Computed values

1. La5FeAg2 [Pbam], (010) surface plane, 18.3 Å thick: PBEsol+DMFT largest lasting moment of a d shell in the paramagnet 0.187 μB, largest instantaneous moment of a d shell 1.742 μB, mass enhancement of the quasiparticles 1.034
2. W5Mo2C7 [P-6m2]: PBEsol+DMFT largest lasting moment of a d shell in the paramagnet 0.000 μB, largest instantaneous moment of a d shell 1.704 μB
3. RhCo3Al4 [P4/mmm], neutral Al-on-Rh antisite defect, 32-atom supercell: PBEsol+DMFT largest lasting moment of a d shell in the paramagnet 0.224 μB, largest instantaneous moment of a d shell 1.327 μB
4. Sr2Ag2NiO2Se2 [I4/mmm]: PBEsol+DMFT largest lasting moment of a d shell in the paramagnet 1.635 μB, largest instantaneous moment of a d shell 1.727 μB
5. Ti5Ga3 [I4/mcm]: PBEsol+DMFT largest lasting moment of a d shell in the paramagnet 0.364 μB, largest instantaneous moment of a d shell 1.666 μB, mass enhancement of the quasiparticles 1.331
6. Fe2PtNi [R-3m], (11-20) surface plane, 5.2 Å thick: PBEsol+DMFT largest lasting moment of a d shell in the paramagnet 2.767 μB, largest instantaneous moment of a d shell 2.914 μB
7. Ti4CrCN4 [C2/m]: PBEsol+DMFT (remark: not the ground state) largest lasting moment of a d shell in the paramagnet 1.550 μB, largest instantaneous moment of a d shell 2.259 μB
8. MgNi3F8 [R-3m], sheet, 1 layer: PBEsol+DMFT largest lasting moment of a d shell in the paramagnet 1.932 μB, largest instantaneous moment of a d shell 1.949 μB
9. Cu2MnGeS4 [Pmn21]: PBEsol+DMFT largest lasting moment of a d shell in the paramagnet 4.760 μB, largest instantaneous moment of a d shell 4.786 μB
10. mitrofanovite Pt3Te4, Co atom occupying a Pt lattice site (next to 3 Pt and 3 Te), sublattice concentration 1/12: PBEsol+DMFT largest lasting moment of a d shell in the paramagnet 0.384 μB, largest instantaneous moment of a d shell 1.426 μB
11. Mn3SnGe2 [P6/mmm]: PBEsol+DMFT largest lasting moment of a d shell in the paramagnet 2.018 μB, largest instantaneous moment of a d shell 2.659 μB
12. CrIr4 [I4/m], (001) surface, 7.5 Å film: PBEsol+DMFT largest lasting moment of a d shell in the paramagnet 3.803 μB, largest instantaneous moment of a d shell 3.998 μB